Computed values

extra Ir atom in ordinary-density amorphous SiO2 built by bond switching, charge: 0, configurational average over supercells by DFT-r2SCAN (remark: the glass is a bond-switching model) => Bader charge of iridium (Ir) at the beginning of the diffusion hop -0.16 e, net spin moment at the start of migration 1 Bohr magnetons, nearest-neighbour distance of Ir in the initial state of migration 1.90 angstrom, host strain energy at the start of the migration path 5.26 eV
added Ir atom in a-Zr2Al2O7, q = +3, ensemble mean over amorphous models, lowest-energy site in each by DFT-r2SCAN (remark: a learned potential made the glass) => Ir Bader charge 1.31 e, total magnetic moment 0.0 Bohr magnetons
added Ir atom in a-Y2Si2O7, q = -1, ensemble mean over amorphous models, lowest-energy site in each by DFT-r2SCAN (remark: a learned potential made the glass) => Ir Bader charge -0.61 e, total magnetic moment 0.0 Bohr magnetons
Ir_i in a-SiN:H ([H] = 20 at.%), charge: +1, configurational average over supercells by DFT-r2SCAN (remark: the glass is a bond-switching model) => Bader charge of Ir at the transition state of migration 0.16 e, net spin moment at the migration saddle point 0.0 Bohr magnetons, NN distance of Ir (migration transition state, TS) 1.85 angstrom, strain energy of the glass at the transition state of migration 4.13 eV
cubic tantalum carbide in Fm-3m, #225, added Ir atom, having replaced one C by kick-out, that C pushed off its site by DFT-r2SCAN => net Bader charge of iridium -1.26 e, magnetic moment on the Ir atom 0 Bohr magnetons, relaxation volume 23.9 Å3, minimum Ir-C distance 2.00 angstrom, minimum Ir-Ta distance 2.43 angstrom
tetragonal Ti2CN in I41/amd, #141, substitutional iridium on the carbon site (Ir_C), atomically ordered alloy by DFT-r2SCAN => net Bader charge of iridium -1.36 e, magnetic moment on the Ir atom 0 Bohr magnetons, relaxation volume 15.0 Å3, minimum Ir-Ti distance 2.33 angstrom
tetragonal niobium nitride (Nb4N3) in I4/mmm, #139, substitutional iridium on the nitrogen site (Ir_N), lowest-energy inequivalent site by DFT-r2SCAN => net Bader charge of iridium -1.68 e, magnetic moment on the Ir atom 0 Bohr magnetons, relaxation volume 16.2 Å3, minimum Ir-Nb distance 2.40 angstrom, minimum Ir-N distance 3.12 angstrom
Ta in Im-3m, Ir migration by the vacancy mechanism, on Ta's site, paired with a vacancy of Ta by DFT-r2SCAN => Bader charge on Ir at the saddle point -1.69 e, Ir magnetic moment at the saddle point 0 Bohr magnetons, relaxation volume at the saddle point -11.0 Å3, minimum Ir-Ta distance at the transition state 2.73 angstrom
added Ir atom in a-ZrSiO4, q = +2, ensemble mean over amorphous models, lowest-energy site in each by DFT-r2SCAN (remark: a learned potential made the glass) => Ir Bader charge 1.04 e, total magnetic moment 1 Bohr magnetons
an extra Ir atom in amorphous HfAl2O5, charge +3, mean over cells' lowest sites by DFT-r2SCAN (remark: a learned potential made the glass) => Ir Bader charge 1.31 e, total magnetic moment 0.0 Bohr magnetons
hexagonal tungsten carbide in P-6m2, #187, iridium diffusing interstitially by DFT-r2SCAN => Bader charge of Ir in the lowest-energy configuration -0.62 e, magnetic moment of Ir in the lowest-energy state 0 Bohr magnetons, relaxation volume in the lowest-energy state 24.3 Å3, shortest Ir-C distance in the lowest-energy state 1.88 angstrom, shortest Ir-W distance in the lowest-energy state 2.35 angstrom
hexagonal zirconium diboride in P6/mmm, #191, iridium diffusing interstitially by DFT-r2SCAN => Bader charge on Ir at the saddle point -1.88 e, Ir magnetic moment at the saddle point 0 Bohr magnetons, relaxation volume at the saddle point 32.3 Å3, minimum Ir-B distance at the transition state 1.75 angstrom